DFT-PBEsol run on RuOs2O6 (P4_2/mnm) finished: magnetic moment = 0.0 μB/atom
DFT-r2SCAN run on Na2Bi (P-62c) finished: volume = 29 Å³/atom
DFT-r2SCAN run on CaBiF7 (C2/c) finished: energy to give off F2 = 1.70 eV per molecule, mass that the first step gives off as F2 = 9.9 %
DFT-r2SCAN run on KLiMgTe2 (P3m1) finished: volume = 32 Å³/atom
DFT-r2SCAN run on Li3Ni2RuO6 (C2/m) (remark: the magnetic order is undecided) finished: magnetic moment = 0.0 μB/atom
r2SCAN+rVV10 run on Bi2ThO4F2 (I41/amd) finished: formation energy = -2.6 eV/atom
r2SCAN+rVV10 run on Rb3Mo2I3Br6 (Cm) finished: magnetic moment = 0.0 μB/atom
DFT-r2SCAN run on LuAl(HF2)3F3 (R3) finished: volume = 12 Å³/atom